At the WC level, KLiTe (P-6m2) shows a computed minimum direct band gap of 2.248 eV.

At the HSE03 level, MgPd2Al (Fm-3m) shows a computed bandgap of 0.0 eV.

According to HSE06, GeO4Ti (I-4m2) ((001) biaxial strain, ε = -3%) has a strain perpendicular to the (001) plane of 3.791 %.

According to r2SCAN+rVV10, LiSb3O4Cl2 (Amm2) (+2% biaxial strain in the (100) plane) has a computed minimum direct band gap of 2.952 eV.

At the rev-vdW-DF2 level, H3Nb2Se6Ta (Cm) shows an atomic volume of 17 Å³ per atom.

According to r²SCAN, Ag2BeGeO4 (I-4) has a conduction-band effective mass of 0.32 m₀.

According to LDA, AcCuF6 (C2/m) (at 5 GPa) has a net magnetic moment μ of 0.0 Bohr magnetons per atom.

At the PBEsol level, CdHgSe2 (P3m1) shows an enthalpy of formation of -0.4 eV/atom.

According to PBEsol, Al4CO4 (Cmc21) (+2.25% uniaxial strain along [001]) (remark: without LO-TO splitting) has a maximum zone-center phonon frequency (no LO-TO splitting) of 886 1/cm.

According to PBEsol, Pb5Se4Te (R3m) has a computed minimum direct band gap of 1.304 eV.

At the MACE-MPA-0 (machine-learned potential) level, Al4Co6NbTa (I4/mmm) ((001) biaxial strain, ε = -0.75%) shows an energy difference ΔE with respect to the unstrained lattice of 1.218 meV per atom and a direction-averaged in-plane stress σip (positive for tension) of -2.074 GPa.

At the rVV10 level, Se2Te (C2) shows an atomic volume of 29 Å³ per atom.

At the vdW-DF-cx level, Al2CuNi4Zn (Cmmm) (remark: doubtful: it includes the strain energy of another functional's geometry) shows an enthalpy of formation of -0.5 eV/atom.

According to PET-OMat-S (machine-learned potential), Ca2YS3 (P-3m1) has a Hill shear modulus of 44.48 GPa, a Hill-averaged Young's modulus of 109.5 GPa, an elastic stiffness coefficient c11 of 123.7 GPa, an elastic stiffness coefficient c12 of 34.57 GPa, an elastic stiffness coefficient c13 of 44.66 GPa and an elastic stiffness coefficient c33 of 115.1 GPa.

At the r2SCAN+rVV10+SOC level, K4CaSnSe2Te2 (Pm) shows a conduction-band effective mass of 0.52 m₀.

According to PBEsol, Si2TaTi (Amm2) has a density of states N(E) averaged over approximately EF ± 0.2 eV of 0.559 states/eV per atom, an average electron speed at the Fermi level of 4.090 10⁵ m/s, a Hill shear modulus of 98.55 GPa, a Hill-averaged Young's modulus of 251.0 GPa, an orientationally averaged unscreened plasma frequency of 4.488 eV and a product of resistivity and electron mean free path, averaged over directions of 11.80 10⁻¹⁶ Ω m².